Simulation summary

Pb4SnSe2Te3 (space group No. 44) | r²SCAN (remark: doubtful) | harmonic average of the effective mass of holes over crystal directions 0.110 m0
MgMn4Se2Te3 (space group No. 119), AFM stacking of FM (100) layers | r²SCAN | magnetic moment 0.0 μB/atom
c-In2O3 | PBEsol | calculated minimum vertical band gap 1.067 eV [measured: band gap 2.8 eV (cubic, direct)]
TaMo2Se6 (space group No. 8), -0.8% (001) biaxial strain | r2SCAN+D3(BJ) | longest Se bond length in the first coordination shell 2.576 Å | out-of-plane strain normal to (001) 0.427 %
Ge2MnSe4 (space group No. 12), parallel spin configuration | optB86b-vdW | magnetic moment 0.4 μB/atom
TlNiGaF6 (space group No. 149) | SCAN+rVV10 | magnetic moment 0.2 μB/atom
Ti2Mo2C3 (space group No. 166) | PBEsol | formation energy from the elements -0.4 eV per atom
ordered InAs0.25Sb0.75 (space group No. 7) | WC (remark: doubtful: it includes the strain energy of another functional's geometry) | formation energy from the elements -0.1 eV per atom
ScPtAgAl (space group No. 216) | MACE-MPA-0 (machine-learned potential) (remark: without LO-TO splitting) | highest optical phonon frequency at Γ 248 cm-1
tetragonal SrSnO3 (space group I4/mcm), +1.5% biaxial strain in the (001) plane | SevenNet-0 (machine-learned potential) | strain energy per atom 4.578 meV per atom | direction-averaged in-plane stress σ_ip (positive for tension) 3.482 GPa
Ti2ZnN (space group No. 63) | r²SCAN | electronic density of states near the Fermi level (within about 0.2 eV) 0.521 states/eV per atom
anatase TiO2 (space group I41/amd) | MACE-MPA-0 (machine-learned potential) | formation energy from the elements -3.2 eV per atom [measured: formation enthalpy -939.7 kJ/mol, or -3.246 eV/atom (anatase, 298 K)]